DFT results

Q: What does DFT-r2SCAN give for an O atom (bonded to 1 Ga and 2 Zn; to 2 Ga and 2 Zn without the defect; 3.40 Å from the defect) at an O vacancy (charge 0; the missing O was bonded to 2 Ga and 1 Zn; nearest metals Zn at 1.5 Å, Ga at 1.9 Å, Ga at 2.4 Å, Zn at 3.2 Å and Zn at 3.4 Å) in gallium zinc oxide (amorphous, 1 Ga per 2 Zn) (remark: not checked against measurements; a learned potential made the glass; with the core hole its sign may differ)?
A: The initial-state O 1s binding-energy shift (relative to its element's mean in the defect-free film) is -0.41 eV and the initial-state O 1s binding-energy shift (relative to the same atom without the defect) is -0.48 eV.

Task: estimate the ωB97X-D3(BJ) result for the reactant complex of the gas-phase protolysis Mo(OH)2Cl2 + H2O → Mo(OH)3Cl + HCl (triplet).
Answer: H-Cl distance (bond that the reaction forms) 2.76 Å and H-Cl Mayer bond order (bond that the reaction forms) 0.02

Q: What does DD-r2SCAN give for P on O's site in wurtzite ZnO (space group P63mc) (net spin 1 μB at charge 0 and 0 μB at charge -1) (remark: such barriers missed their lab check, and real ones can be far lower)?
A: The classical capture barrier from the configuration-coordinate curves (electron capture at charge 0) is 0.07 eV, the Marcus capture barrier (electron capture at charge 0) is 0.07 eV and the Marcus capture barrier (hole capture at charge -1) is 0.95 eV.

Q: What does r2SCAN+rVV10 give for the band of the B-H stretch of BH bonded to B and Si (one mode per cell) at the reacting site after the step Si-H* + B2H6 → Si-B2H5* + H2 on H-saturated Si(100)-2×1 (two H per dimer, one on each Si) (1.2 nm² cell) (remark: the product may have lower forms)?
A: The mean length of the stretching bonds is 1.192 Å and the Cartesian force constant between the bond's two atoms (along the bond) is 22.0 eV/Å².

Q: What does PBEsol + harmonic transition-state theory on rescaled r2SCAN geometries and vibrations give for nitrogen diffusing interstitially in hexagonal hafnium diboride (space group P6/mmm) (in the fastest direction, within the (001) plane) (remark: not checked against measurements; a lower path may have been missed)?
A: The log10 of the diffusivity in m²/s (100 °C) is -23.3, the log10 of the diffusivity in m²/s (400 °C) is -16.1, the log10 of the diffusivity in m²/s (800 °C) is -12.7, the activation energy of diffusion (Arrhenius slope at 400 °C) is 1.20 eV and the log10 of the diffusion prefactor D0 in m²/s (400 °C) is -7.2.

Task: estimate the r2SCAN+rVV10 result for a gain peak (mostly the umbrella of CH3 bonded to C) in the infrared difference spectrum (after less before, reacting groups only, field normal to the surface, 20 cm-1 line width) of the step O-HfCl3* + iPrOH → O-HfCl2(OiPr)* + HCl (earlier: HfCl4 binds at O-H and loses Cl as HCl) on hydroxylated α-cristobalite SiO₂(101) (single silanols, 4.9 OH/nm²) (1.6 nm² cell) (remark: not checked against measurements; the product may have lower forms).
Answer: infrared intensity gained (per cell, as that of one line of the same height) 6.6 km/mol

Task: estimate the DFT-HSE06 result for Cd_Zr in monoclinic zirconia (space group P2₁/c) (net spin 1 μB at charge -1 and 0 μB at charge -2) (remark: one charge is never the lowest (negative U); the host also self-traps holes; such energies were too low in their lab check).
Answer: vertical emission energy if radiative (hole capture at charge -2) 0.12 eV and vertical photoionization energy (hole release from charge -1) 2.40 eV

Task: estimate the DFT-r2SCAN result for vanadium (V, which isn't a vacancy) on Ge's site in rutile GeO2 (space group P42/mnm) (in its lowest form at each charge) (remark: not checked against measurements).
Answer: transition level above valence band (+1/0) 0.39 eV, pressure coefficient of the transition level's height above the valence band (+1/0) 1 meV/GPa and pressure coefficient of the transition level's depth below the conduction band (+1/0) 50 meV/GPa

Q: What does DFT-HSE06 give for an N vacancy near the interface of Si₃N₄ deposited on the polar faces of Al₀.₂₅Ga₀.₇₅N (5.3 Å into the amorphous Si3N4 from interface 2, the N face, (000-1), of Al0.25Ga0.75N against Si3N4, total charge +2, reaction: H in the N vacancy → the vacancy + H on a nearby anion) (remark: one path at one site in one model; a route with other bond changes is lower; not checked against measurements)?
A: The forward barrier is 1.77 eV.

Task: estimate the DFT-HSE06 result for Rh_Pb in galena (lead sulfide) (remark: this method missed its lab check on levels).
Answer: zero phonon line (hole capture at charge 0) 0.48 eV

Q: What does DFT-HSE06 give for Pb_Mg in cubic magnesium oxide (space group Fm3̄m) (charge +1, spin 1/2, about Oh symmetry, nucleus: O with 5 Mg at 2.02 to 2.16 Å and 1 Pb at 2.24 Å, 2.24 Å from the atom with the most spin, mean of 6 alike)?
A: The principal ¹⁷O hyperfine value (smallest in size) is -58.0 MHz, the principal ¹⁷O hyperfine value (middle in size) is -58.0 MHz, the principal ¹⁷O hyperfine value (largest in size) is -114 MHz and the core-polarization part of the isotropic ¹⁷O hyperfine coupling is 14.4 MHz.

Q: What does r2SCAN+rVV10//rev-vdW-DF2 give for H₂ adsorbed on the Ru(0001) surface precovered with 9.8 × 10^14 NH/cm² (1.02 nm² cell) (remark: the same calculation in rev-vdW-DF2 missed its lab check on clean surfaces)?
A: The adsorption energy (negative if bound) is -0.12 eV.

Q: What does ωB97X-D3(BJ) give for the gas-phase protolysis MoO2(OH)Br + H2O → MoO2(OH)2 + HBr?
A: The activation entropy at 298 K and 1 bar (from separated reactants, singlet path) is -152.2 J/(mol K) and the zero-point contribution to the activation enthalpy (from separated reactants, singlet path) is -6.2 kJ/mol.

Q: What does PBEsol on rescaled r2SCAN geometries give for Iᵢ in cubic OsAl (space group Pm3̄m) (most stable site, I takes a site of Al and pushes that atom out, I next to 8 Os and 7 Al, host Al displaced off the lattice sites, I taken from HI with release of H2) (remark: not checked against measurements; the lowest interstitial has a host atom off its site, which may take a high barrier to reach; the small cell strains the interstitial, raising its energy)?
A: The solution energy (without zero-point energy) is 9.75 eV and the solution energy (with zero-point energy from r2SCAN) is 9.77 eV.

Q: What does r2SCAN+rVV10 give for m-Hf₀.₅Zr₀.₅O₂ (space group P21/c) with substitutional Al at 6.25% and Gd at 6.25% of cation sites plus charge-compensating vacancies at 3.12% of O sites (stress-free, one quasi-random Hf14Zr14Al2Gd2O62 cell) (remark: not checked against measurements; a more distorted form of the stress-free monoclinic phase is lower)?
A: The energy relative to the polar Pca21 phase is -19.2 meV per formula unit.

Q: What does DFT-r2SCAN give for Au_Zn in sphalerite zinc selenide (net spin 2 μB at charge +1 and 1 μB at charge 0) (remark: such energies were too low in their lab check)?
A: The vertical emission energy if radiative (electron capture at charge +1) is 1.70 eV and the vertical photoionization energy (hole release from charge +1) is 0.17 eV.

Task: estimate the rev-vdW-DF2 result for AlH(CH₃)₂ on the Al-terminated RuAl(100) surface bearing 2.5 acetylacetonate ligands per nm² (1.61 nm² cell, acac: acetylacetonate).
Answer: shortest bond from adsorbate Al to surface Al 2.60 Å, shortest bond from adsorbate Al to surface Ru 2.63 Å, shortest bond from adsorbate C to surface Al 2.33 Å, shortest bond from adsorbate H to surface Al 1.78 Å, longest Al-C bond length within the adsorbate 2.13 Å and Al-H bond length within the adsorbate 1.75 Å

Q: What does DFT-r2SCAN give for Au_Zr in zircon (ZrSiO₄)?
A: The distance from the Au atom to its nearest neighbour, O (charge -1) is 2.05 Å, the displacement of the Au atom from the lattice site (charge -1) is 0.09 Å, the distance from the Au atom to its nearest neighbour, O (charge -2) is 2.18 Å, the displacement of the Au atom from the lattice site (charge -2) is 0.00 Å, the distance from the Au atom to its nearest neighbour, O (charge -3) is 2.28 Å and the displacement of the Au atom from the lattice site (charge -3) is 0.01 Å.

Task: estimate the DFT-r2SCAN result for Si substituted for Al at the metastable coincidence heterointerface between Al-terminated (001)-oriented θ-CuAl₂ and Ta-terminated (0001)-oriented WC-prototype TaN (one solute atom per 1.08 nm², matched at 3:15 surface cells, rotated by 15°, TaN strained by 0.1% and -3.7%) (remark: not checked against measurements; an idealized interface, with no sites tried inside the TaN; the clean interface may be only metastable).
Answer: segregation energy from a substitutional site in bulk CuAl2 (negative if bound) (most stable site) -0.45 eV

Q: What does transition-state theory with Eckart tunneling on ωB97M-V//ωB97X-D3(BJ) give for the gas-phase ligand exchange Sc(MeCp)3 + Al(CH3)3 → Sc(MeCp)2(CH3) + Al(MeCp)(CH3)2 (remark: not checked against measurements; overstated, as the saddle lies below the reactants)?
A: The log10 of the reaction probability per collision (100 °C, high-pressure limit) is -6.7, the log10 of the reaction probability per collision (200 °C, high-pressure limit) is -6.6, the log10 of the reaction probability per collision (300 °C, high-pressure limit) is -6.5 and the log10 of the reaction probability per collision (400 °C, high-pressure limit) is -6.4.

Task: estimate the DFT-r2SCAN result for Mg-doped Pbcn HfO₂ with 3.12% of the cation sites substituted, charge-compensating vacancies on 1.56% of the O sites and additional uncompensated vacancies on 1.56% of the O sites (stress-free, one quasi-random Hf31MgO62 cell) (remark: not checked against measurements).
Answer: energy relative to the polar Pca21 phase 45.4 meV per formula unit

Task: estimate the transition-state theory on r2SCAN+rVV10 result for Cu/Au(111) (single adatom, 3% biaxial tensile strain) (remark: not checked against measurements; the prefactor is assumed, and may be tenfold off).
Answer: rate per path of exchange with a surface atom (25 °C) 52000 s⁻¹, rate per path of exchange with a surface atom (100 °C) 1.9e+06 s⁻¹, rate per path of exchange with a surface atom (250 °C) 1.1e+08 s⁻¹ and rate per path of exchange with a surface atom (400 °C) 1.1e+09 s⁻¹

Task: estimate the DFT-HSE06 result for Ge on Y's site next to a vacancy of O in cubic Y2O3 (space group Ia-3) (charge -2, spin 1/2, on the Y site with 6 O at a mean 2.28 Å, about C1 symmetry, nucleus: O with 1 Ge at 1.93 Å and 3 Y at 2.23 to 2.34 Å, 1.93 Å from the atom with the most spin).
Answer: principal ¹⁷O hyperfine value (smallest in size) -0.61 MHz, principal ¹⁷O hyperfine value (middle in size) 1.46 MHz, principal ¹⁷O hyperfine value (largest in size) -23.4 MHz and core-polarization part of the isotropic ¹⁷O hyperfine coupling 5.67 MHz

Task: estimate the HSEsol result for Sc on Sn's site in rutile SnO2 (space group P42/mnm) (in its lowest form at each charge) (remark: not checked against measurements).
Answer: lowest principal value of the elastic dipole (positive if it expands the crystal) (charge -1, Fermi level at the valence band top) 1.2 eV, middle principal value of the elastic dipole (positive if it expands the crystal) (charge -1, Fermi level at the valence band top) 2.7 eV and highest principal value of the elastic dipole (positive if it expands the crystal) (charge -1, Fermi level at the valence band top) 5.2 eV